DFT results

MgMnB4 (magnesium manganese boride) [P6/mmm, no. 191] by DFT (r2SCAN) -> unscreened Drude ħω_p 3.81 eV, minimum unscreened plasma energy over polarizations 1.53 eV, lowest plasmon frequency 21.93 eV, solar absorptivity of the opaque material 50 %, light transmittance τ_v of a 10 nm layer 36 %, width of the hyperbolic frequency range 0.56 eV
Zr5CuZn4 [P4/mmm] by DFT (r2SCAN) -> unscreened Drude ħω_p 2.54 eV, minimum unscreened plasma energy over polarizations 2.10 eV, lowest plasmon frequency 15.09 eV, solar absorptivity of the opaque material 45 %, light transmittance τ_v of a 10 nm layer 20 %, width of the hyperbolic frequency range 0.00 eV